Calculated properties

the gas-phase silylation Ru(Me-amd)2(CO)2 + Si2H6 → Ru(Me-amd)(SiH3)(CO)2 + SiH3N(C(CH3)(NCH3))(CH3), Me-amd: N,N'-dimethylacetamidinate by PW6B95-D3(BJ)//ωB97X-D3(BJ) (remark: not checked against measurements) -> H(TS) − H(separated reactants) at 298 K on the singlet (S = 0) surface 90.5 kJ mol⁻¹